According to HSE06-D3(BJ)//r2SCAN+rVV10, the reaction O-H* + GaMe3 → O-GaMe2* + CH4 (first ligand exchange) on hydroxylated monoclinic HfO2(001), with 7.6 bridging OH per nm² (1.06 nm² supercell) has a lowest unoccupied level of the slab (after the step, with any gaseous product gone, relative to vacuum) of -1.65 eV.
At the HSE06-D3(BJ)//r2SCAN+rVV10 level, the etch step (*O)3SiH + H2O(g) → (*O)3Si(OH) + H2(g) (H2O replacing H) on OH-terminated SiO2(101) (α-cristobalite, single silanols, 4.9 OH nm⁻²) (1.63 nm² surface cell) shows a lowest unoccupied level of the slab (after the step, with any gaseous product gone, relative to vacuum) of -1.44 eV.
According to r2SCAN+rVV10, the etch step (*Si)2Ge(OH)2 + H2O(g) + H2O(g) → (*Si)Ge(OH)3 + *SiH + H2O(g) (H2O breaking the Ge-Si back bond, with a second H2O as the proton's relay; once the site has reacted with 1 H2O) on H-terminated Si0.5Ge0.5(100)-(2×1) with one H per dimer atom (cleavage of the 2.40 Å bond of the Ge initially coordinated by O at 1.79 and 1.81 Å and Si at 2.40 and 2.41 Å, cell area 1.22 nm²) (remark: its k-points omit Γ, so the gap may be too wide; one random arrangement of the alloy) has a lowest unoccupied level of the slab (after the step, with any gaseous product gone, relative to vacuum) of -3.22 eV.
According to HSE06-D3(BJ)//r2SCAN+rVV10, the etch step (*Si)2(*SiF)Si• + HCl(g) → (*Si)2(*SiF)SiCl + H(g) (the dangling bond taking Cl from HCl) on Si(100)-(2×1), with one F on each dimer atom (1.18 nm² cell) (remark: its k-points omit Γ, so the gap may be too wide) has a lowest unoccupied level of the slab (after the step, with any gaseous product gone, relative to vacuum) of -5.15 eV.
According to HSE06-D3(BJ)//r2SCAN+rVV10, the etch step (*N)2(*NH)SiF + HF(g) + H2O(g) → (*N)2SiF2···*NH2 + H2O(g) (HF adding across the Si-N back bond (to *NH), with H2O as the proton's relay) on OH/NH-terminated β-Si3N4(0001) (6.0 OH/nm², 6.0 NH/nm²) (1.50 nm² surface cell) (remark: one edge is a state of the slab's back; the surface is metastable, as it has a lower form) has a lowest unoccupied level of the slab (after the step, with any gaseous product gone, relative to vacuum) of -2.01 eV.
At the HSE06-D3(BJ)//r2SCAN+rVV10 level, the reaction O-H* + SnMe4 → O-SnMe3* + CH4 (first ligand exchange) on amorphous InGaZnO4 with a surface OH density of 6.9 nm⁻² (1.16 nm² supercell) (remark: one patch of a glass that a learned potential made) shows a lowest unoccupied level of the slab (after the step, with any gaseous product gone, relative to vacuum) of -3.32 eV.